Simulation summary

We ran r2SCAN+rVV10 on ZrO2 (polar orthorhombic Pca2₁) doped with Gd on 6.25% of the cation sublattice and charge-balanced by vacancies on 1.56% of O sites (on a (001) polar-phase template at +1% epitaxial strain, in its own energetically favored orientation, one Zr30Gd2O63 quasirandom configuration) and found that its mean qB(Gd) is 2.22 e, its mean qB(Zr) is 2.69 e and its mean qB(O) is -1.35 e.
We ran r2SCAN+rVV10 on tetragonal (P42/nmc) HfO2:Gd with Gd at a cation-site fraction of 6.25% and compensating V_O at an O-site fraction of 1.56% (on a (001) polar-phase template at +1% epitaxial strain, in its own energetically favored orientation, one Hf30Gd2O63 quasirandom configuration) (remark: the tetragonal cell is distorted, and is tetragonal only on average) and found that its mean qB(Gd) is 2.21 e, its mean qB(Hf) is 2.72 e and its mean qB(O) is -1.36 e.